According to rev-vdW-DF2, Cu2SBr2 [Pmmm] has a ΔE_f of -0.31 eV/atom.
At the DFT-PBE level, SnGeSb4Te8 [Cm] (remark: doubtful: it includes the strain energy of another functional's geometry) shows a ΔE_f of -0.05 eV/atom.